We ran PW91 on MnZn (space group Pm-3m) (remark: not the ground state) and found that its net magnetic moment μ is 1.4 Bohr magnetons per atom.
We ran DFT (PBEsol) on GeSi2N4 (space group P21/m) (-0.5% biaxial strain in the (010) plane) and found that its computed lowest direct band-gap energy E_dir is 3.867 eV.
When NaCrSiO4 (space group P213) is calculated with PBE+U, the net magnetic moment μ is 0.4 Bohr magnetons per atom.
We ran LAK on Hf2WSiO8 (space group I-4m2) and found that its atomic volume is 12 Å^3/atom.